Cl_O defect in melt-quenched amorphous InGaZnO4 (quench rate: 270 K/ps), at the oxygen site bound to zinc at 1.87 and 1.98 Å and to indium at 2.08 and 2.22 Å prior to defect formation by DFT-r2SCAN (remark: a learned potential made the glass; not checked against measurements; one site in one model; includes a lasting rearrangement of the glass) -> Fermi level, counted upwards from the conduction band minimum, at which the ion takes two electrons and parts into a neutral O vacancy and a distant ion (charge +1) 0.78 eV